* free-standing (001) slab of polar orthorhombic (Pca21) Hf0.5Zr0.5O2 with 4 cation layers, polar axis c, Hf and Zr in alternate planes, with 2 H2O taken up on each face per 26 Å² cell, faces named by its polarization as cut: r²SCAN+rVV10 (remark: not checked against measurements; the film left that phase as it relaxed, and what it became depends on the search) excess stress per surface in the direction of the 5.04 Å cell edge (positive values tensile) -3.70 N/m, excess in-plane normal force per unit width per face perpendicular to the 5.04 Å cell edge (positive in tension) -4.48 N/m, magnitude of the excess shear force per unit length per face along the 5.04 Å cell edge 0.01 N/m
* t-HfO2 (112) slab in vacuum (P42/nmc, 8 cation layers), indexed on a 3.6 × 3.6 × 5.2 Å cell, with 3 NH3 taken up on each face per 36 Å² cell: r²SCAN+rVV10 (remark: not checked against measurements; the film left that phase as it relaxed, and what it became depends on the search) excess stress per surface in the direction of the 5.04 Å cell edge (positive values tensile) -2.43 N/m, excess in-plane normal force per unit width per face perpendicular to the 5.04 Å cell edge (positive in tension) -0.43 N/m, magnitude of the excess shear force per unit length per face along the 5.04 Å cell edge 0.02 N/m